Calculated properties

According to MS-PBEl, silicon at the phosphorus position in CaAg4P2 [Cmmm] (25% Si-doped) has a density of electronic states g(E) within roughly 0.4 eV on either side of the Fermi level of 0.236 states/eV per atom.
According to DFT (PBEsol), Cs2MoCl4Br2 [I4/mmm] has a density of electronic states g(E) within roughly 0.4 eV on either side of the Fermi level of 0.429 states/eV per atom, an electron spin polarization in an energy window around EF of 99.59 % and a maximum atom-resolved spin moment of 1.425 Bohr magnetons.
At the TASK level, CaNi4Sn2 [I4/mcm] shows a density of electronic states g(E) within roughly 0.4 eV on either side of the Fermi level of 0.585 states/eV per atom.
At the HISS level, I substituting for Te (site 1 of 4) in HfZr2Se2Te4 [P1] (1 in 16) shows a density of electronic states g(E) within roughly 0.4 eV on either side of the Fermi level of 0.217 states/eV per atom.
According to r²SCAN+SOC, ScAuIn5 [P4/mmm] has a density of electronic states g(E) within roughly 0.4 eV on either side of the Fermi level of 0.416 states/eV per atom.
According to WC, Fe7Ni [R-3m] has a density of electronic states g(E) within roughly 0.4 eV on either side of the Fermi level of 0.893 states/eV per atom, an electron spin polarization in an energy window around EF of -33.30 % and a maximum atom-resolved spin moment of 2.715 Bohr magnetons.
At the r2SCAN meta-GGA level, a neutral vacancy on the carbon sublattice (next to 2 Ta and 4 Ti) in TaTi4C5 [I4/m] (periodic cell with 30 atoms) shows a density of electronic states g(E) within roughly 0.4 eV on either side of the Fermi level of 0.210 states/eV per atom.
At the HSE06 hybrid DFT level, zinc at the iron position in iron dinitride [Pnnm] (site fraction 1/8) shows a density of electronic states g(E) within roughly 0.4 eV on either side of the Fermi level of 0.131 states/eV per atom.
According to r²SCAN-L, a neutral zirconium-on-tungsten antisite in ZrTiW2Si8 [C222] (periodic cell with 24 atoms) has a density of electronic states g(E) within roughly 0.4 eV on either side of the Fermi level of 0.312 states/eV per atom.
According to TM, Ti3IrRhIn3 [P3] has a density of electronic states g(E) within roughly 0.4 eV on either side of the Fermi level of 0.581 states/eV per atom.
According to DFT (PBEsol), MgIrNiGa [F-43m] has a density of electronic states g(E) within roughly 0.4 eV on either side of the Fermi level of 0.397 states/eV per atom.
At the r2SCAN meta-GGA level, Np3Se4 [I-43d] shows a density of electronic states g(E) within roughly 0.4 eV on either side of the Fermi level of 0.678 states/eV per atom, an electron spin polarization in an energy window around EF of 78.18 % and a maximum atom-resolved spin moment of 4.104 Bohr magnetons.
At the TASK level, hexagonal zirconium monoxide [P-62m] shows a density of electronic states g(E) within roughly 0.4 eV on either side of the Fermi level of 0.034 states/eV per atom.
At the HISS level, a neutral Zn vacancy (next to 4 Al and 8 Zn) in Zn7Al [C2/m] (32-atom cell) shows a density of electronic states g(E) within roughly 0.4 eV on either side of the Fermi level of 0.266 states/eV per atom.
According to r2SCAN meta-GGA, Ca2IrPt3Al4 [P-4m2] has a density of electronic states g(E) within roughly 0.4 eV on either side of the Fermi level of 0.388 states/eV per atom.
According to rMS-RPBEl, Cu3Au-type Pt3In has a density of electronic states g(E) within roughly 0.4 eV on either side of the Fermi level of 0.677 states/eV per atom.
According to DFT (PBEsol), HfPdCuGa [F-43m] has a density of electronic states g(E) within roughly 0.4 eV on either side of the Fermi level of 0.374 states/eV per atom.
At the MS0 level, arsenic at the bismuth position in Mg2InBi [P4/mmm] (site fraction 1/8) shows a density of electronic states g(E) within roughly 0.4 eV on either side of the Fermi level of 0.378 states/eV per atom.
At the DFT (PBEsol) level, manganese at the nickel position (next to 1 Cr and 11 Ni) in CrNi8 [I4/mmm] (site fraction 1/24) (remark: doubtful) shows a density of electronic states g(E) within roughly 0.4 eV on either side of the Fermi level of 1.417 states/eV per atom, an electron spin polarization in an energy window around EF of -21.07 %, a net spin magnetization integrated over the cell of 5.638 Bohr magnetons and a maximum atom-resolved spin moment of 2.643 Bohr magnetons.
According to r2SCAN meta-GGA, CoRh2S4 [Fd-3m] has a density of electronic states g(E) within roughly 0.4 eV on either side of the Fermi level of 0.602 states/eV per atom.
At the DFT-LDA level, a neutral vacancy on the sulfur sublattice (next to 2 Re) in Re3SnS4Te4 [R3m] (periodic cell with 24 atoms) shows a density of electronic states g(E) within roughly 0.4 eV on either side of the Fermi level of 0.445 states/eV per atom.
According to HSE06+D3(BJ), a neutral vacancy on the vanadium sublattice (next to 1 S and 5 Se) in WVS2Se2 [P1] (periodic cell with 24 atoms) has a density of electronic states g(E) within roughly 0.4 eV on either side of the Fermi level of 0.253 states/eV per atom.
According to HSE06 hybrid DFT, Hf4TiC5 [I4/m] has a density of electronic states g(E) within roughly 0.4 eV on either side of the Fermi level of 0.096 states/eV per atom.
According to HSE06 hybrid DFT, bromine at the oxygen position (3-fold site) in orthorhombic SrCuO2 (site fraction 1/16) has a density of electronic states g(E) within roughly 0.4 eV on either side of the Fermi level of 0.122 states/eV per atom.
According to WC, a neutral H interstitial in Ta2NbMoB4 [Amm2] (24-atom cell) has a density of electronic states g(E) within roughly 0.4 eV on either side of the Fermi level of 0.326 states/eV per atom.
According to SOGGA, silver at the copper position in RhCu2Al4 [Cmmm] (site fraction 1/8) has a density of electronic states g(E) within roughly 0.4 eV on either side of the Fermi level of 0.236 states/eV per atom.
According to HSE06 hybrid DFT, a neutral rhodium-on-vanadium antisite in VRh3 [P63/mmc] (periodic cell with 24 atoms) has a density of electronic states g(E) within roughly 0.4 eV on either side of the Fermi level of 0.650 states/eV per atom.
According to HSE06 hybrid DFT, niobium at the scandium position in L12 ScIr3 [Pm-3m] (site fraction 1/8) has a density of electronic states g(E) within roughly 0.4 eV on either side of the Fermi level of 0.700 states/eV per atom.
According to AM05, oxygen at the nitrogen position (next to 4 V and 2 W) in V2W2CN3 [Fmm2] (site fraction 1/9) has a density of electronic states g(E) within roughly 0.4 eV on either side of the Fermi level of 0.398 states/eV per atom.
According to DFT (PBEsol), RuCo3Ni3Zn [Fmm2] has a density of electronic states g(E) within roughly 0.4 eV on either side of the Fermi level of 1.353 states/eV per atom, an electron spin polarization in an energy window around EF of -15.80 %, a maximum atom-resolved spin moment of 1.411 Bohr magnetons and an energy of mixing ΔE_mix (reference states: RuNi6Zn and RuCo6Zn, both in space group P4/mmm) of 4.131 meV/atom.
According to PBEsol+D3(BJ), a neutral vacancy on the selenium sublattice (next to 3 Ca and 3 La) in Ca3La5Se8 [R-3m] (periodic cell with 32 atoms) has a density of electronic states g(E) within roughly 0.4 eV on either side of the Fermi level of 0.532 states/eV per atom.
At the WC level, Zr3FeAl3Si2 [P-62m] shows a density of electronic states g(E) within roughly 0.4 eV on either side of the Fermi level of 0.645 states/eV per atom.